When the conversion of Sc(cyclo[C(CH2)CHCHCHCH])* to Sc* and cyclo[C(CH2)CHCHCHCH]* on Al3Sc(111) with both Al and Sc in the terminating layer is calculated with rev-vdW-DF2 (remark: a much lower path may exist; DFT didn't follow the whole path), the Sc-C distance in the transition state (breaking bond) is 4.13 Å, the magnitude of the transition state's imaginary frequency (rigid slab) is 51 cm-1, the net Bader charge on the adsorbate in the transition state is -0.52 e and the zero-point correction to the forward barrier is -0.02 eV.